Al(NEt2)3 adsorbed on α-cristobalite SiO2(101) with 4.9 single silanols per nm², molecularly adsorbed at 0.61 per nm² | r2SCAN+rVV10 (remark: at best metastable, as a reacted form is lower in r2SCAN+rVV10) | shortest adsorbate–surface Al–O distance: 1.97 Å | shortest O-H···N hydrogen bond length, from surface H to acceptor N: 1.55 Å | largest Δr(Al–N) upon adsorption: 0.075 Å | largest Δr(C–N) upon adsorption: 0.025 Å | largest Δr(C–H) upon adsorption: -0.010 Å